Computed values

At the r2SCAN level, a Ga atom (bonded to 4 O; 3.95 Å from the defect) at interstitial H (charge +1; as a hydroxyl; nearest metals Zn at 2.4 Å, In at 2.6 Å, In at 2.9 Å, In at 3.1 Å and Ga at 3.2 Å) in InGaZnO$_{4}$ (amorphous, low density, 5.24 g/cm³) (remark: not checked against measurements; a learned potential made the glass; without the cell's charged background, about 0.2 eV higher per unit of positive charge; with the core hole its sign may differ) shows an initial-state Ga 1s binding-energy shift (relative to its element's mean in the defect-free film) of 0.15 eV and an initial-state Ga 1s binding-energy shift (relative to the same atom without the defect) of 0.07 eV.

At the r2SCAN level, a Ga atom (bonded to 4 O; to 5 O without the defect; 2.31 Å from the defect) at an O vacancy (charge +2; the missing O was bonded to 2 In, 1 Ga and 1 Zn; nearest metals Ga at 2.3 Å, In at 2.3 Å, In at 2.5 Å, Zn at 2.7 Å and In at 3.6 Å) in amorphous mixed oxide of indium, gallium and zinc in the atomic proportions 4:1:1 (remark: not checked against measurements; a learned potential made the glass; includes a lasting rearrangement of the glass; without the cell's charged background, about 0.2 eV higher per unit of positive charge; with the core hole its sign may differ) shows an initial-state Ga 1s binding-energy shift (relative to its element's mean in the defect-free film) of 0.01 eV and an initial-state Ga 1s binding-energy shift (relative to the same atom without the defect) of 0.13 eV.

According to r2SCAN, a Ga atom (bonded to 4 O; 3.99 Å from the defect) at interstitial H (charge -1; as a hydroxyl; nearest metals Zn at 2.4 Å, Ga at 2.4 Å, Ga at 2.9 Å, Ga at 3.1 Å and Ga at 3.6 Å) in a-Ga-Zn-O (cation ratio Ga:Zn = 5:1) (remark: not checked against measurements; a learned potential made the glass; metals trap two of the electrons, and in HSE06 such forms are almost never as stable as charge +1; includes a lasting rearrangement of the glass; without the cell's charged background, about 0.2 eV higher per unit of positive charge; with the core hole its sign may differ) has an initial-state Ga 1s binding-energy shift (relative to its element's mean in the defect-free film) of 0.28 eV and an initial-state Ga 1s binding-energy shift (relative to the same atom without the defect) of 0.08 eV.

At the r2SCAN level, a Ga atom (neighbours O at 1.80, 1.81, 1.82 and 1.96 Å; nearest metal Ga at 3.02 Å; 2.63 Å from the defect) at interstitial H (charge +1; as a hydroxyl; nearest metals Zn at 2.4 Å, In at 2.6 Å, Ga at 2.6 Å, In at 2.8 Å and In at 3.1 Å) in amorphous mixed oxide of indium, gallium and zinc in the atomic proportions 5:1:3 (remark: not checked against measurements; a learned potential made the glass; without the cell's charged background, about 0.2 eV higher per unit of positive charge; with the core hole its sign may differ) shows an initial-state Ga 1s binding-energy shift (relative to its element's mean in the defect-free film) of 0.04 eV and an initial-state Ga 1s binding-energy shift (relative to the same atom without the defect) of 0.32 eV.

According to r2SCAN, a Ga atom (bonded to 4 O; 3.77 Å from the defect) at an O vacancy (charge +2; the missing O was bonded to 3 Ga; nearest metals Ga at 1.7 Å, Ga at 2.0 Å, Ga at 2.0 Å, Ga at 3.0 Å and Ga at 3.5 Å) in Ga$_{2}$O$_{3}$ (amorphous) (remark: not checked against measurements; a learned potential made the glass; includes a lasting rearrangement of the glass; without the cell's charged background, about 0.2 eV higher per unit of positive charge; with the core hole its sign may differ) has an initial-state Ga 1s binding-energy shift (relative to its element's mean in the defect-free film) of 0.17 eV and an initial-state Ga 1s binding-energy shift (relative to the same atom without the defect) of 0.05 eV.

At the r2SCAN level, a Ga atom (bonded to 4 O; 2.32 Å from the defect) at an O vacancy (charge +2; the missing O was bonded to 1 In and 2 Ga; nearest metals In at 2.1 Å, Ga at 2.3 Å, Ga at 2.5 Å, Ga at 2.6 Å and Ga at 3.5 Å) in amorphous mixed oxide of indium, gallium and zinc in the atomic proportions 2:3:1 (remark: not checked against measurements; a learned potential made the glass; without the cell's charged background, about 0.2 eV higher per unit of positive charge; with the core hole its sign may differ) shows an initial-state Ga 1s binding-energy shift (relative to its element's mean in the defect-free film) of 0.27 eV and an initial-state Ga 1s binding-energy shift (relative to the same atom without the defect) of 0.02 eV.

At the r2SCAN level, a Ga atom (neighbours O at 1.86, 1.87, 1.90, 2.00 and 2.12 Å; nearest metal In at 3.05 Å) in amorphous mixed oxide of indium, gallium and zinc in the atomic proportions 10:1:1 (quenched, defect-free, sample ID 1) (remark: not checked against measurements; a learned potential made the glass) shows an initial-state Ga 1s binding-energy shift (relative to its element's mean in the defect-free film) of -0.01 eV.

According to r2SCAN, a Ga atom (bonded to 4 O; 2.87 Å from the defect) at interstitial H (charge -1; as H on metal; nearest metals Ga at 1.6 Å, Ga at 2.5 Å, In at 2.7 Å, Ga at 2.9 Å and Ga at 3.4 Å) in amorphous mixed oxide of indium, gallium and zinc in the atomic proportions 1:4:1 (remark: not checked against measurements; a learned potential made the glass; usually not the lowest form at this charge; without the cell's charged background, about 0.2 eV higher per unit of positive charge; with the core hole its sign may differ) has an initial-state Ga 1s binding-energy shift (relative to its element's mean in the defect-free film) of -0.27 eV and an initial-state Ga 1s binding-energy shift (relative to the same atom without the defect) of -0.23 eV.

At the r2SCAN level, a Ga atom (bonded to 4 O; 2.98 Å from the defect) at interstitial H (charge -1; as a hydroxyl; nearest metals Ga at 2.4 Å, Zn at 2.6 Å, Zn at 2.8 Å, In at 2.9 Å and Ga at 3.0 Å) in amorphous In-Ga-Zn oxide (In:Ga:Zn = 4:2:3) (remark: not checked against measurements; a learned potential made the glass; metals trap two of the electrons, and in HSE06 such forms are almost never as stable as charge +1; without the cell's charged background, about 0.2 eV higher per unit of positive charge; with the core hole its sign may differ) shows an initial-state Ga 1s binding-energy shift (relative to its element's mean in the defect-free film) of 0.08 eV and an initial-state Ga 1s binding-energy shift (relative to the same atom without the defect) of 0.20 eV.

At the r2SCAN level, a Ga atom (bonded to 4 O; 3.20 Å from the defect) at an O vacancy (charge 0; the missing O was bonded to 1 In, 2 Ga and 1 Zn; nearest metals Ga at 1.7 Å, Ga at 1.7 Å, Zn at 1.8 Å, In at 2.7 Å and Ga at 3.2 Å) in amorphous mixed oxide of indium, gallium and zinc in the atomic proportions 1:3:6 (remark: not checked against measurements; a learned potential made the glass; with the core hole its sign may differ) shows an initial-state Ga 1s binding-energy shift (relative to its element's mean in the defect-free film) of 0.29 eV and an initial-state Ga 1s binding-energy shift (relative to the same atom without the defect) of -0.03 eV.

According to r2SCAN, a Ga atom (neighbours O at 1.87, 1.88, 1.91 and 2.08 Å; H at 1.77 Å; nearest metal In at 3.11 Å; 1.77 Å from the defect) at interstitial H (charge -1; as H on metal; nearest metals Ga at 1.8 Å, In at 1.8 Å, Zn at 2.9 Å, In at 3.0 Å and In at 3.3 Å) in amorphous mixed oxide of indium, gallium and zinc in the atomic proportions 3:1:2 (remark: not checked against measurements; a learned potential made the glass; usually not the lowest form at this charge; without the cell's charged background, about 0.2 eV higher per unit of positive charge; with the core hole its sign may differ) has an initial-state Ga 1s binding-energy shift (relative to its element's mean in the defect-free film) of 0.36 eV and an initial-state Ga 1s binding-energy shift (relative to the same atom without the defect) of 0.02 eV.

According to r2SCAN, a Ga atom (bonded to 4 O; 2.31 Å from the defect) at an O vacancy holding one H (charge +1; as H on metal; the missing O was bonded to 2 Ga and 1 Zn; nearest metals Ga at 1.8 Å, Zn at 2.1 Å, Ga at 2.3 Å, Zn at 2.9 Å and In at 3.2 Å) in amorphous In-Ga-Zn oxide (In:Ga:Zn = 2:1:2) (remark: not checked against measurements; a learned potential made the glass; without the cell's charged background, about 0.2 eV higher per unit of positive charge; with the core hole its sign may differ) has an initial-state Ga 1s binding-energy shift (relative to its element's mean in the defect-free film) of 0.07 eV and an initial-state Ga 1s binding-energy shift (relative to the same atom without the defect) of 0.12 eV.